Calculated properties

aqueous cleavage of the Sn-O bond of Sn(OH)3-OSn(OH)2CH3 (a cluster model of a tin-oxo resist) by HF with H3O⁺, 3 further explicit waters, etchant at 1 mol/L, its parts already together, a path on which the metal first binds the new group / ωB97M-V/SMD//B3LYP-D4 (remark: this method missed its lab check; includes the metal's uptake of water; the metal may hold too few waters; forms with a further bridge, which can be much lower, were left out) / electronic energy of the reactant complex relative to the separated reactants -179.5 kJ/mol / electronic energy of the first transition state relative to the separated reactants (Sn-F forms) -137.2 kJ/mol / electronic energy of the first intermediate relative to the separated reactants (with the bond whole and a new group other than water on the metal) -197.1 kJ/mol / electronic energy of the second transition state relative to the separated reactants (2 H transfers) -170.0 kJ/mol / electronic energy of the second intermediate relative to the separated reactants (with the bond whole and a new group other than water on the metal) -203.0 kJ/mol / electronic energy of the third transition state relative to the separated reactants (Sn-O breaks) -167.8 kJ/mol
aqueous-phase reaction of H2O with Si(SiH3)3-SiH3 (Si cluster model) that breaks the Si-Si bond, 3 further explicit waters, in pure water, direct path with no adduct / ωB97M-V/SMD//B3LYP-D4 (remark: this method missed its lab check) / electronic energy of the reactant complex relative to the separated reactants -18.9 kJ/mol / electronic energy of the first transition state relative to the separated reactants (Si-O forms, Si-Si breaks and H transfer) 116.1 kJ/mol / electronic energy of the intermediate relative to the separated reactants (with the bond broken and a new group on the center) 105.6 kJ/mol / electronic energy of the second transition state relative to the separated reactants (2 H transfers) 111.5 kJ/mol / electronic energy of the product complex relative to the separated reactants -53.9 kJ/mol
B–O bond cleavage in B(OH)F-OSi(OH)3 (a borosilicate glass cluster model) by OH⁻ in aqueous solution, 3 further explicit waters, etchant at 1 mol/L, associative path / ωB97M-V/SMD//B3LYP-D4 (remark: this method missed its lab check) / electronic energy of the reactant complex relative to the separated reactants -106.6 kJ/mol / electronic energy of the first transition state relative to the separated reactants (B-O forms and H transfer) -90.0 kJ/mol / electronic energy of the intermediate relative to the separated reactants (adduct) -155.6 kJ/mol / electronic energy of the second transition state relative to the separated reactants (B-O breaks) -84.5 kJ/mol / electronic energy of the product complex relative to the separated reactants -144.9 kJ/mol
aqueous reaction Si(NH2)2F-NHSiH3 + F⁻ (Si–N cleavage, SiN_x cluster model), no further explicit waters, etchant at 1 mol/L, associative path / ωB97M-V/SMD//B3LYP-D4 (remark: this method missed its lab check; with so few waters the separated reactants lie too high, so the etchant seems too reactive) / electronic energy of the reactant complex relative to the separated reactants -26.7 kJ/mol / electronic energy of the first transition state relative to the separated reactants (Si-F forms) -14.2 kJ/mol / electronic energy of the intermediate relative to the separated reactants (adduct) -92.3 kJ/mol / electronic energy of the second transition state relative to the separated reactants (Si-N breaks) 51.0 kJ/mol / electronic energy of the product complex relative to the separated reactants 22.5 kJ/mol
aqueous Sn(OH)3-OSn(OH)3 + HBr reaction (Sn–O cleavage, SnO2 cluster model), 3 further explicit waters, etchant at 1 mol/L, its parts already together, a path on which the metal first binds the new group / ωB97M-V/SMD//B3LYP-D4 (remark: this method missed its lab check; includes the metal's uptake of water; the metal may hold too few waters; forms with a further bridge, which can be much lower, were left out) / electronic energy of the reactant complex relative to the separated reactants -167.0 kJ/mol / electronic energy of the first transition state relative to the separated reactants (Sn-Br forms and H transfer) -153.8 kJ/mol / electronic energy of the intermediate relative to the separated reactants (with the bond whole and a new group other than water on the metal) -197.2 kJ/mol / electronic energy of the second transition state relative to the separated reactants (Sn-O breaks) -154.8 kJ/mol / electronic energy of the product complex relative to the separated reactants -156.8 kJ/mol
aqueous In(OH)2(H2O)-NH2 + HF reaction (In–N cleavage, InN cluster model), 3 further explicit waters, etchant at 1 mol/L, a path on which the metal first binds the new group / ωB97M-V/SMD//B3LYP-D4 (remark: this method missed its lab check; includes the metal's uptake of water; the metal may hold too few waters) / electronic energy of the reactant complex relative to the separated reactants -99.2 kJ/mol / electronic energy of the first transition state relative to the separated reactants (In-F forms) -80.3 kJ/mol / electronic energy of the intermediate relative to the separated reactants (with the bond whole and a new group other than water on the metal) -107.8 kJ/mol / electronic energy of the second transition state relative to the separated reactants (In-N breaks) -57.9 kJ/mol / electronic energy of the product complex relative to the separated reactants -77.9 kJ/mol
the aqueous cleavage of the Si-O bond of Si(OH)2-O in the ring Si(OH)2O(SiH2O)4 (a cluster model of SiO2) by HF with H3O⁺, 3 further explicit waters, etchant at 1 mol/L, its parts already together, associative path / ωB97M-V/SMD//B3LYP-D4 (remark: this method missed its lab check) / electronic energy of the reactant complex relative to the separated reactants -46.1 kJ/mol / electronic energy of the first transition state relative to the separated reactants (Si-F forms and H transfer) -19.6 kJ/mol / electronic energy of the first intermediate relative to the separated reactants (adduct) -39.0 kJ/mol / electronic energy of the second transition state relative to the separated reactants (H transfer) -26.2 kJ/mol / electronic energy of the second intermediate relative to the separated reactants (adduct) -58.8 kJ/mol / electronic energy of the third transition state relative to the separated reactants (2 H transfers) -28.6 kJ/mol
H2SO4-induced rupture of the Zn–O bond of Zn(OH)(H2O)2–OZn(OH)(H2O)2 in aqueous medium (cluster representing an oxide of In, Ga, Zn or Sn, like IGZO or ITO), 3 further explicit waters, etchant at 1 mol/L, its parts already together, a path on which the metal first binds the new group / ωB97M-V/SMD//B3LYP-D4 (remark: this method missed its lab check; includes the metal's uptake of water; the metal may hold too few waters; forms with a further bridge, which can be much lower, were left out) / electronic energy of the reactant complex relative to the separated reactants -196.8 kJ/mol / electronic energy of the first transition state relative to the separated reactants (Zn-O forms) -192.8 kJ/mol / electronic energy of the intermediate relative to the separated reactants (with the bond whole and a new group other than water on the metal) -210.2 kJ/mol / electronic energy of the second transition state relative to the separated reactants (Zn-O breaks and H transfer) -167.3 kJ/mol / electronic energy of the product complex relative to the separated reactants -177.0 kJ/mol
the aqueous cleavage of the Si-O bond of SiF2-O in the ring SiF2O(SiH2O)2 (a cluster model of strained SiO2) by H3PO4, 3 further explicit waters, etchant at 1 mol/L, associative path / ωB97M-V/SMD//B3LYP-D4 (remark: this method missed its lab check) / electronic energy of the reactant complex relative to the separated reactants -36.4 kJ/mol / electronic energy of the first transition state relative to the separated reactants (Si-O forms) -34.2 kJ/mol / electronic energy of the first intermediate relative to the separated reactants (adduct) -32.8 kJ/mol / electronic energy of the second transition state relative to the separated reactants (H transfer) -16.5 kJ/mol / electronic energy of the second intermediate relative to the separated reactants (adduct) -19.9 kJ/mol / electronic energy of the third transition state relative to the separated reactants (Si-O breaks) -18.1 kJ/mol
the aqueous oxidation of the Si-H bond of Si(SiH3)3-H (a cluster model of silicon) by H2O2 with HF, 3 further explicit waters, etchant at 1 mol/L, its parts already together, one-step oxidation / ωB97M-V/SMD//B3LYP-D4 (remark: this method missed its lab check) / electronic energy of the reactant complex relative to the separated reactants -19.9 kJ/mol / electronic energy of the product complex relative to the separated reactants -431.4 kJ/mol
cleavage of the Si–O bond in Si(CH3)2(OH)-OH, a molecular model of low-k organosilicate glass, by aqueous HF + H3O⁺, 3 further explicit waters, etchant at 1 mol/L, its parts already together, direct path with no adduct / ωB97M-V/SMD//B3LYP-D4 (remark: this method missed its lab check) / electronic energy of the reactant complex relative to the separated reactants -46.1 kJ/mol / electronic energy of the transition state relative to the separated reactants (Si-F forms, Si-O breaks and 3 H transfers) -5.3 kJ/mol / electronic energy of the product complex relative to the separated reactants -77.2 kJ/mol
Si-O bond-breaking step in wet etching of Sn silicate by aqueous HF plus H3O⁺ (cluster model Si(OH)3-OSn(OH)3), 3 further explicit waters, etchant at 1 mol/L, its parts already together, associative path / ωB97M-V/SMD//B3LYP-D4 (remark: this method missed its lab check; includes the metal's uptake of water; the metal may hold too few waters; forms with a further bridge, which can be much lower, were left out) / electronic energy of the reactant complex relative to the separated reactants -148.7 kJ/mol / electronic energy of the first transition state relative to the separated reactants (Si-F forms and H transfer) -118.9 kJ/mol / electronic energy of the first intermediate relative to the separated reactants (adduct) -135.0 kJ/mol / electronic energy of the second transition state relative to the separated reactants (2 H transfers) -118.6 kJ/mol / electronic energy of the second intermediate relative to the separated reactants (adduct) -153.6 kJ/mol / electronic energy of the third transition state relative to the separated reactants (Si-O breaks) -140.9 kJ/mol
reaction of the OH⁻ anion with SiH3–SnH3 (model compound for SiGeSn) that cleaves the Si–Sn linkage in water, 3 further explicit waters, etchant at 1 mol/L, associative path / ωB97M-V/SMD//B3LYP-D4 (remark: this method missed its lab check) / electronic energy of the reactant complex relative to the separated reactants -22.2 kJ/mol / electronic energy of the first transition state relative to the separated reactants (Si-O forms) -13.7 kJ/mol / electronic energy of the first intermediate relative to the separated reactants (adduct) -31.3 kJ/mol / electronic energy of the second transition state relative to the separated reactants (Si-Sn breaks) -26.4 kJ/mol / electronic energy of the second intermediate relative to the separated reactants (with the bond broken and a new group on the center) -93.7 kJ/mol / electronic energy of the third transition state relative to the separated reactants (H transfer) -40.1 kJ/mol
the aqueous cleavage of the Si-O bond of Si(OH)-O at a corner of the prism Si6O9, on the edge between its two triangles, whose other corners bear H (a cluster model of SiO2) by acid hydrolysis with H3O⁺, 3 further explicit waters, etchant at 1 mol/L, associative path / ωB97M-V/SMD//B3LYP-D4 (remark: this method missed its lab check; probably too high, as the hydronium must stay beside the bond) / electronic energy of the reactant complex relative to the separated reactants -35.4 kJ/mol / electronic energy of the first transition state relative to the separated reactants (Si-O forms) 1.6 kJ/mol / electronic energy of the first intermediate relative to the separated reactants (adduct) -6.7 kJ/mol / electronic energy of the second transition state relative to the separated reactants (H transfer) 44.3 kJ/mol / electronic energy of the second intermediate relative to the separated reactants (adduct) 41.7 kJ/mol / electronic energy of the third transition state relative to the separated reactants (Si-O breaks and H transfer) 46.8 kJ/mol
Ga–O bond cleavage in Ga(OH)2(H2O)-OGa(OH)2(H2O) (Ga2O3 cluster model) by HF2⁻ and NH4⁺ in aqueous solution, 3 further explicit waters, etchant at 1 mol/L, its parts already together, a path on which the metal first binds the new group / ωB97M-V/SMD//B3LYP-D4 (remark: this method missed its lab check; includes the metal's uptake of water; the metal may hold too few waters; forms with a further bridge, which can be much lower, were left out) / electronic energy of the reactant complex relative to the separated reactants -94.9 kJ/mol / electronic energy of the first transition state relative to the separated reactants (Ga-F forms) -73.6 kJ/mol / electronic energy of the first intermediate relative to the separated reactants (with the bond whole and a new group other than water on the metal) -108.0 kJ/mol / electronic energy of the second transition state relative to the separated reactants (Ga-F forms) -92.3 kJ/mol / electronic energy of the second intermediate relative to the separated reactants (with the bond whole and a new group other than water on the metal) -137.8 kJ/mol / electronic energy of the third transition state relative to the separated reactants (Ga-O breaks) -99.8 kJ/mol
reaction in water of the H2PO4⁻ anion with the silicon nitride model compound Si(NH2)3-NHSiH3 to break the Si–N bond, 3 further explicit waters, etchant at 1 mol/L, associative path / ωB97M-V/SMD//B3LYP-D4 (remark: this method missed its lab check) / electronic energy of the reactant complex relative to the separated reactants -53.4 kJ/mol / electronic energy of the first transition state relative to the separated reactants (Si-O forms) -44.1 kJ/mol / electronic energy of the first intermediate relative to the separated reactants (adduct) -98.7 kJ/mol / electronic energy of the second transition state relative to the separated reactants (H transfer) -66.9 kJ/mol / electronic energy of the second intermediate relative to the separated reactants (adduct) -91.8 kJ/mol / electronic energy of the third transition state relative to the separated reactants (Si-N breaks) -63.3 kJ/mol
aqueous oxidation of the Si-B bond of Si(OH)3-BH3⁻ (a cluster model of boron-doped silicon) by H2O2, 3 further explicit waters, etchant at 1 mol/L, one-step oxidation / ωB97M-V/SMD//B3LYP-D4 (remark: this method missed its lab check) / electronic energy of the reactant complex relative to the separated reactants -42.9 kJ/mol / electronic energy of the product complex relative to the separated reactants -545.2 kJ/mol
Si(OH)3–OSiF3 + H2O (aqueous Si–O cleavage assisted by H3PO4, SiO2 cluster model), 3 further explicit waters, etchant at 1 mol/L, associative path / ωB97M-V/SMD//B3LYP-D4 (remark: this method missed its lab check) / electronic energy of the reactant complex relative to the separated reactants -54.5 kJ/mol / electronic energy of the first transition state relative to the separated reactants (Si-O forms) -27.9 kJ/mol / electronic energy of the first intermediate relative to the separated reactants (adduct) -32.8 kJ/mol / electronic energy of the second transition state relative to the separated reactants (H transfer) -18.2 kJ/mol / electronic energy of the second intermediate relative to the separated reactants (adduct) -19.5 kJ/mol / electronic energy of the third transition state relative to the separated reactants (Si-O breaks and H transfer) 1.7 kJ/mol
Si-O bond breaking by OH⁻ (aqueous, SiO_xN_y cluster model SiF3-OSi(NH2)3), 3 further explicit waters, etchant at 1 mol/L, associative path / ωB97M-V/SMD//B3LYP-D4 (remark: this method missed its lab check) / electronic energy of the reactant complex relative to the separated reactants -35.6 kJ/mol / electronic energy of the first intermediate relative to the separated reactants (adduct) -62.6 kJ/mol / electronic energy of the second transition state relative to the separated reactants (2 H transfers) -59.4 kJ/mol / electronic energy of the second intermediate relative to the separated reactants (adduct) -161.1 kJ/mol / electronic energy of the third transition state relative to the separated reactants (Si-O forms) -119.1 kJ/mol / electronic energy of the third intermediate relative to the separated reactants (adduct) -130.1 kJ/mol
reaction of the HF2⁻ anion with In(OH)2(H2O)–NHIn(OH)2(H2O) (model compound for InN) that cleaves the In–N linkage in water, 3 further explicit waters, etchant at 1 mol/L, a path on which the metal first binds the new group / ωB97M-V/SMD//B3LYP-D4 (remark: this method missed its lab check; includes the metal's uptake of water; the metal may hold too few waters; forms with a further bridge, which can be much lower, were left out) / electronic energy of the reactant complex relative to the separated reactants -121.2 kJ/mol / electronic energy of the first transition state relative to the separated reactants (In-F forms) -96.0 kJ/mol / electronic energy of the first intermediate relative to the separated reactants (with the bond whole and a new group other than water on the metal) -148.5 kJ/mol / electronic energy of the second transition state relative to the separated reactants (In-F forms) -102.2 kJ/mol / electronic energy of the second intermediate relative to the separated reactants (with the bond whole and a new group other than water on the metal) -157.1 kJ/mol / electronic energy of the third transition state relative to the separated reactants (In-N breaks) -79.4 kJ/mol
aq. HO2⁻ oxidation of SiH2(GeH3)-GeH3 (Si-Ge bond, cluster model for SiGe), 3 further explicit waters, etchant at 1 mol/L, multistep oxidation / ωB97M-V/SMD//B3LYP-D4 (remark: this method missed its lab check) / electronic energy of the reactant complex relative to the separated reactants -25.7 kJ/mol / electronic energy of the first transition state relative to the separated reactants (Si-O forms) -25.7 kJ/mol / electronic energy of the intermediate relative to the separated reactants (adduct) -39.6 kJ/mol / electronic energy of the second transition state relative to the separated reactants (Ge-O forms, Si-Ge breaks and O-O breaks) 0.7 kJ/mol / electronic energy of the product complex relative to the separated reactants -470.4 kJ/mol
the aqueous cleavage of the Y-O bond of YF2(H2O)-OY(OH)2(H2O) (a cluster model of Y2O3) by HCl, 3 further explicit waters, etchant at 1 mol/L, its parts already together, a path on which the metal first binds the new group / ωB97M-V/SMD//B3LYP-D4 (remark: this method missed its lab check; includes the metal's uptake of water; the metal may hold too few waters; forms with a further bridge, which can be much lower, were left out) / electronic energy of the reactant complex relative to the separated reactants -208.9 kJ/mol / electronic energy of the first transition state relative to the separated reactants (Y-Cl forms) -197.2 kJ/mol / electronic energy of the intermediate relative to the separated reactants (with the bond whole and a new group other than water on the metal) -205.0 kJ/mol / electronic energy of the second transition state relative to the separated reactants (Y-O breaks) -164.3 kJ/mol / electronic energy of the product complex relative to the separated reactants -173.9 kJ/mol
Ge–Si bond-breaking reaction of the SiGe model cluster Ge(SiH3)(OH)2-SiH3 with HF and HCl in water, 3 further explicit waters, etchant at 1 mol/L, its parts already together, associative path / ωB97M-V/SMD//B3LYP-D4 (remark: this method missed its lab check) / electronic energy of the reactant complex relative to the separated reactants -64.0 kJ/mol / electronic energy of the first transition state relative to the separated reactants (Ge-F forms and H transfer) -45.1 kJ/mol / electronic energy of the intermediate relative to the separated reactants (adduct) -76.9 kJ/mol / electronic energy of the second transition state relative to the separated reactants (Ge-Si breaks and H transfer) 90.9 kJ/mol / electronic energy of the product complex relative to the separated reactants -91.8 kJ/mol
oxidation of the Ge–Si linkage in the SiGe model compound GeH(GeH3)(SiH3)–SiH3 with AcOOH in H2O, 3 further explicit waters, etchant at 1 mol/L, one-step oxidation / ωB97M-V/SMD//B3LYP-D4 (remark: this method missed its lab check) / electronic energy of the reactant complex relative to the separated reactants -34.8 kJ/mol / electronic energy of the transition state relative to the separated reactants (Ge-O forms, Si-O forms, Ge-Si breaks, O-O breaks and H transfer) 53.7 kJ/mol / electronic energy of the product complex relative to the separated reactants -459.6 kJ/mol